Formula	System	Method	Remark	Stable charge state throughout the Ge band gap [e]
interstitial O near the interface of Al2O3 on Ge(001)	0.6 Å into the Ge from interface 2, the lower (001) face of Ge against Al2O3, bonded to 2 Ge at charge 0, bonded to 1 Al + 2 Ge at charge -2	HISS	one site in one model; shallow levels aren't counted	0.00
regular Ge-Ge bond with added H and OH near the interface of GeO2 on Ge(001)	at a depth of 1.1 Å in the Ge from interface 1	DFT-r2SCAN	one site in one model; shallow levels aren't counted; a lower structure may be missing	0.00